DFT results

We ran PBE on AlGaAsP in Pmm2 (4 + 4 superlattice) and found that its ρ is 3.791 g/cm3, its average nearest-neighbor distance is 2.425 Å, its lattice parameter a is 3.975 Å, its lattice parameter b is 3.975 Å, its cell length c is 22.46 Å and its mean nearest-neighbour (NN) distance of gallium for a coordination number of 4 is 2.436 Å.

When fcc Pd is calculated with PBEsol, the ρ is 12.17 g/cm3, the average nearest-neighbor distance is 2.739 Å, the lattice parameter a is 3.873 Å and the mean nearest-neighbour (NN) distance of palladium for a coordination number of 12 is 2.739 Å. When it is measured, the density is 12.02 g/cm³ (cubic, 293 K) and a = 3.89 Å (cubic).

When tetragonal ordered Cd0.25Mg0.25Zn0.5S in P-42m is calculated with PBE, the ρ is 3.688 g/cm3, the average nearest-neighbor distance is 2.408 Å, the lattice parameter a is 5.602 Å, the cell length c is 5.678 Å and the mean nearest-neighbour (NN) distance of sulfur for a coordination number of 4 is 2.439 Å.

We ran r2SCAN on monoclinic HfZr2MoC4 in Cm and found that its ρ is 8.181 g/cm3, its average nearest-neighbor distance is 2.260 Å, its lattice parameter a is 12.59 Å, its lattice parameter b is 3.227 Å, its cell length c is 5.610 Å and its angle β between the conventional lattice vectors a and c is 116.0 °.

When Si3CSn2 in I-4m2 is calculated with PBEsol, the ρ is 4.600 g/cm3, the average nearest-neighbor distance is 2.287 Å, the lattice parameter a is 3.756 Å, the cell length c is 17.08 Å and the mean nearest-neighbour (NN) distance of carbon for a coordination number of 4 is 2.063 Å.

We ran PBEsol on monoclinic Al3Ga3P2As2Sb2 in Pm (1/1 SL) and found that its ρ is 4.319 g/cm3, its average nearest-neighbor distance is 2.441 Å, its lattice parameter a is 7.037 Å, its lattice parameter b is 4.073 Å, its cell length c is 10.00 Å and its angle β between the conventional lattice vectors a and c is 90.10 °.

We ran PBE on trigonal VWSi2C4 in P3m1 (1/1 SL) and found that its ρ is 6.161 g/cm3, its average nearest-neighbor distance is 1.925 Å, its lattice parameter a is 3.109 Å, its cell length c is 10.92 Å, its mean nearest-neighbour (NN) distance of tungsten for a coordination number of 4 is 2.077 Å and its mean nearest-neighbour (NN) distance of vanadium for a coordination number of 4 is 1.954 Å.

We ran PBEsol on monoclinic YNbO4 in P2/c and found that its ρ is 5.662 g/cm3, its average nearest-neighbor distance is 1.967 Å, its lattice parameter a is 5.090 Å, its lattice parameter b is 5.394 Å, its cell length c is 5.281 Å and its angle β between the conventional lattice vectors a and c is 96.11 °. In experiments on YNbO4 (C2/c), the density is 5.52 g/cm³.

We ran r2SCAN+rVV10 on Sn2Ge2SSeTe2 in Pm (2 + 2 superlattice) and found that its ρ is 5.675 g/cm3, its average nearest-neighbor distance is 2.678 Å, its lattice parameter a is 4.727 Å, its lattice parameter b is 4.067 Å, its cell length c is 11.40 Å and its angle β between the conventional lattice vectors a and c is 90.28 °.

We ran PBEsol on Al2LaYO6 in R32 (1 + 1 superlattice) and found that its ρ is 5.980 g/cm3, its average nearest-neighbor distance is 1.985 Å, its lattice parameter a is 5.315 Å, its cell length c is 12.87 Å, its mean nearest-neighbour (NN) distance of lanthanum for a coordination number of 12 is 2.661 Å and its mean nearest-neighbour (NN) distance of yttrium for a coordination number of 12 is 2.654 Å.

When Cu2TlInSe2S2 in C2 (1 + 1 superlattice) is calculated with PBE, the ρ is 5.735 g/cm3, the average nearest-neighbor distance is 2.420 Å, the lattice parameter a is 8.134 Å, the lattice parameter b is 11.65 Å, the cell length c is 5.759 Å and the angle β between the conventional lattice vectors a and c is 134.8 °.

We ran PBEsol on tetragonal TiVO4 in P-421m (2/2 SL) and found that its ρ is 4.503 g/cm3, its average nearest-neighbor distance is 1.898 Å, its lattice parameter a is 4.562 Å, its cell length c is 5.771 Å, its mean nearest-neighbour (NN) distance of vanadium for a coordination number of 6 is 1.912 Å and its mean nearest-neighbour (NN) distance of titanium for a coordination number of 6 is 1.956 Å.

When orthorhombic ordered TaAs0.5P0.5 in Imm2 is calculated with PBEsol, the ρ is 11.94 g/cm3, the average nearest-neighbor distance is 2.537 Å, the lattice parameter a is 3.350 Å, the lattice parameter b is 3.391 Å, the cell length c is 11.45 Å and the mean nearest-neighbour (NN) distance of tantalum for a coordination number of 6 is 2.561 Å.

We ran PBE on cubic Ni in Fm-3m and found that its ρ is 8.957 g/cm3, its average nearest-neighbor distance is 2.487 Å, its lattice parameter a is 3.518 Å and its mean nearest-neighbour (NN) distance of nickel for a coordination number of 12 is 2.487 Å. Experimentally, Ni (Fm-3m) has a density of 8906 kg/m³, or 8.906 g/cm³ (293 K) and a = 3.52 Å (fcc, 298 K).

We ran PBEsol on In4AsPSb2 in P222 (3 + 3 superlattice) and found that its ρ is 5.479 g/cm3, its average nearest-neighbor distance is 2.665 Å, its lattice parameter a is 6.241 Å, its lattice parameter b is 6.284 Å, its cell length c is 18.75 Å and its mean nearest-neighbour (NN) distance of arsenic for a coordination number of 4 is 2.672 Å.

When orthorhombic TaSbNb2C2S2 in Pmn21 (2/2 SL) is calculated with PBEsol, the ρ is 8.344 g/cm3, the average nearest-neighbor distance is 2.340 Å, the lattice parameter a is 3.094 Å, the lattice parameter b is 6.310 Å, the cell length c is 11.76 Å and the mean nearest-neighbour (NN) distance of tantalum for a coordination number of 6 is 2.458 Å.